Calculations on CdMg5S4Te2 in P3m1 with HSE06 hybrid DFT yield a cell volume per atom of 26.4 Å^3/atom.
Calculations on ordered Ba0.375Sr0.625Sn2 in Pm with PET-MAD-S 1.6 (machine-learned potential) yield a cell volume per atom of 34.1 Å^3/atom.
Calculations on ordered SnSe0.5S1.5 in R-3m (+1.2% isotropic strain within the (0001) plane) with r2SCAN meta-GGA yield a cell volume per atom of 25.0 Å^3/atom.
With PET-OMat-S (machine-learned potential), we obtain for SrNi2Al9 in P6/mmm a cell volume per atom of 17.7 Å^3/atom.
Calculations on Cd8S6SeTe in R3m with HSE06 hybrid DFT yield an effective mass of electrons of 0.14 mₑ.
With rVV10, we obtain for SrPb3O4 in Pm a computed energy band gap of 1.45 eV.
With CAM-B3LYP, we obtain for CaGaAlS4 in P4/nbm (on the lattice of SrGaAlS4) a computed direct gap Eg,dir of 6.662 eV.
With DFT (PBEsol), we obtain for Sc2GaN3 in I4/mmm a frequency of the lowest Γ-point optical mode (negative values denote imaginary frequencies) of 53.28 1/cm.
With BEEF-vdW, we obtain for ZrNb3S8 in P-3m1 (remark: without LO-TO splitting) a top zone-centre optical mode of 371 1/cm.
Calculations on H3SBr in R3m (uniaxial [1-100] strain of +1.5%) with optB88-vdW yield a computed energy band gap of 4.85 eV.
With r2SCAN meta-GGA, we obtain for TiMoGeC3 in P3m1 a frequency of the lowest Γ-point optical mode (negative values denote imaginary frequencies) of 64.60 1/cm.
With DFT (PBEsol), we obtain for La2InGe3Al4 in Amm2 (remark: without LO-TO splitting) a top zone-centre optical mode of 304 1/cm.
Calculations on B6P5N in P-62m with r2SCAN+rVV10 (remark: doubtful: the cell and its end members may not have kept one structure) yield a mixing energy relative to BN and BP in the P63/mmc structure of 157.4 meV per atom.
Calculations on YScO4 in Cm (+1% isotropic strain within the (010) plane) with DFT (PBEsol) yield a static dielectric constant of 13.5.
Calculations on Cu2InAlS4 in I-42m with r2SCAN+D3(BJ)-ATM yield a computed direct gap Eg,dir of 0.935 eV.
Calculations on Na2PbCdCl6 in R3 with PBEsol+D3 yield a computed energy band gap of 3.56 eV.